First-principles data

orthorhombic HgZnSeTe (space group Pmn21), (100) surface plane, d_slab = 8.5 Å by HSE06 hybrid DFT => computed direct gap Eg,dir 1.903 eV
monoclinic V5As3 (space group C2/c), silicon replacing arsenic (next to 2 As and 8 V), 1-in-12 replacement by DFT (PBEsol) (remark: doubtful: the average over energy may be far from the value at the Fermi level itself, and can even change the other way) => near-Fermi-level density of states (DOS, window half-width ≈ 0.4 eV) 0.761 states/eV per atom
monoclinic Hf2NbVN4 (space group Cm) by PBEsol+DMFT => largest screened d-shell local moment in the paramagnetic phase 0.445 Bohr magnetons, maximum instantaneous local moment of a d shell 1.771 Bohr magnetons
rutile SnO2 (space group P42/mnm), Be substituting for Sn, 1 in 16 by r2SCAN meta-GGA (remark: doubtful: two programs disagree under PBEsol) => net spin magnetisation per cell 2 Bohr magnetons, maximum local spin moment 0.720 Bohr magnetons
Zr2V3W (space group R-3m), Nb substituting for Zr, 25% Nb by r2SCAN+D3(BJ)-ATM => near-Fermi-level density of states (DOS, window half-width ≈ 0.4 eV) 1.273 states/eV per atom
Pt2Cu3Al4 (space group P2/m), Pd substituting for Cu (next to 5 Al, 2 Cu and 3 Pt), 1 in 12 by HSE06 hybrid DFT => near-Fermi-level density of states (DOS, window half-width ≈ 0.4 eV) 0.284 states/eV per atom
AuSn4, (010) thin film, thickness of about 12 Å, with substitution of the outermost Sn by Ge by r2SCAN meta-GGA (remark: doubtful) => near-Fermi-level density of states (DOS, window half-width ≈ 0.2 eV) 0.449 states/eV per atom
monoclinic YAgS2 (space group P2/m), (100) surface plane, d_slab = 13.0 Å by HISS => computed band gap Eg 3.55 eV
monoclinic Sr2Y2Au2SeS5 (space group Pm) by DFT (PBEsol) (remark: doubtful) => hole effective mass mh* harmonically averaged over directions 0.695 m_0
LaCuZnGa2 (space group I-4m2) by HSE06 hybrid DFT => near-Fermi-level density of states (DOS, window half-width ≈ 0.2 eV) 0.316 states/eV per atom
trigonal Pt7Zn2 (space group P-31m) by r2SCAN meta-GGA => near-Fermi-level density of states (DOS, window half-width ≈ 0.4 eV) 0.675 states/eV per atom, polycrystalline shear modulus in the Voigt-Reuss-Hill approximation 73.11 GPa, Hill-averaged Young's modulus 199.1 GPa, elastic stiffness constant C11 362.4 GPa, elastic stiffness constant C12 176.9 GPa, elastic stiffness constant C13 181.2 GPa
In2GaP2As (space group I-4m2), neutral Li interstitial, 30-atom cell by vdW-DF3-opt2 => computed largest Eg near the Fermi energy 0.256 eV, computed electronic gap between occupied and empty levels 0.000 eV
monoclinic WSSe (space group Pm), freestanding sheet, 2-layer-thick film by HSE06+D3(BJ) => electron effective mass m* 0.37 m_0
Ga2Al4N3P3 (space group P3m1), neutral N vacancy (site 1 of 3), 48-atom cell, from the pure elements by r2SCAN meta-GGA => defect formation enthalpy ΔHf 4.28 eV
PtNi3 (space group R-3m) by DFT-LDA => computed band gap Eg 0.00 eV
Sr2GaNbO6 (space group I4/m) by MACE-MPA-0 (machine-learned potential) => min. optical phonon freq. at Γ (imag. as negative) -35.40 1/cm
IrSn2 (space group Fm-3m), Ag substituting for Sn, 1 in 16 by HSE06 hybrid DFT => near-Fermi-level density of states (DOS, window half-width ≈ 0.4 eV) 0.402 states/eV per atom
hexagonal TaW2MoN4 (space group P-6m2), (11-20) surface plane, d_slab = 7.1 Å by vdW-DF2 (remark: doubtful: it includes the strain energy of another functional's geometry) => surface energy per unit area 2.03 J/m^2
ZrGe2O6, (10-11) thin film, with a thickness of about 12 Å, orientation given in the ordered crystal's own axes by DFT (PBEsol) => computed band gap Eg 3.18 eV
rhombohedral BaSrPtZn (space group R3m), (11-20) surface plane, d_slab = 6.7 Å by DFT (PBEsol) => computed band gap Eg 0.00 eV
trigonal ordered Hf1.5Zr0.5N (space group P-3m1), tungsten replacing zirconium, 1-in-6 replacement by DFT-LDA (remark: doubtful: it includes the strain energy of another functional's geometry) => substitution energy E_sub 1.51 eV
tetragonal RuCu4Ni4 (space group I4/mmm) by rev-vdW-DF2 (remark: doubtful: it includes the strain energy of another functional's geometry) => formation energy 0.14 eV atom⁻¹
Fe3Ir (space group R-3m) by PBEsol+DMFT => largest screened d-shell local moment in the paramagnetic phase 2.339 Bohr magnetons, maximum instantaneous local moment of a d shell 2.656 Bohr magnetons
cubic titanium carbide by r2SCAN+SOC => near-Fermi-level density of states (DOS, window half-width ≈ 0.4 eV) 0.126 states/eV per atom
tetragonal Sc6CuAuAl4 (space group I4/mmm) by r2SCAN-L => formation energy -0.48 eV atom⁻¹
orthorhombic ordered CoAs0.25Sb0.75 (space group Pmm2), neutral cobalt antisite on the antimony site (site 2 of 3), 32-atom host supercell by r2SCAN meta-GGA => near-Fermi-level density of states (DOS, window half-width ≈ 0.4 eV) 0.686 states/eV per atom, spin polarization near the Fermi level -11.92 %, net spin magnetisation per cell 4.837 Bohr magnetons, maximum local spin moment 2.176 Bohr magnetons
rhombohedral Li2BaMg2Si2 (space group R-3m), (10-10) surface plane, d_slab = 5.2 Å by HSE06 hybrid DFT (remark: doubtful: it includes the strain energy of another functional's geometry) => surface energy per unit area 0.96 J/m^2
monoclinic La2PdAl2 (space group C2/m) by rev-vdW-DF2 => near-Fermi-level density of states (DOS, window half-width ≈ 0.2 eV) 0.801 states/eV per atom
monoclinic Ti2Se3 (space group P21/m), (010) surface plane, d_slab = 7.0 Å by DFT (PBEsol) => surface energy per unit area 0.84 J/m^2
tetragonal ordered In0.6Al0.4N (space group I-4m2), neutral nitrogen vacancy (site 2 of 3), pure-element reservoirs, 50-atom supercell by r2SCAN+D3(BJ)-ATM => defect formation enthalpy ΔHf 3.21 eV
trigonal NbW2SnS8 (space group P3m1), chromium replacing tungsten (site 2 of 2), 1-in-6 replacement by HSE06 hybrid DFT (remark: doubtful: the cells may be in different spin or electronic states, so their differences needn't come from the stated change) => near-Fermi-level density of states (DOS, window half-width ≈ 0.4 eV) 0.101 states/eV per atom, net spin magnetisation per cell 2.651 Bohr magnetons
tetragonal Y4RuCu3 (space group P4/mmm), (110) surface plane, d_slab = 9.6 Å by BEEF-vdW (remark: doubtful: it includes the strain energy of another functional's geometry) => surface energy per unit area 1.21 J/m^2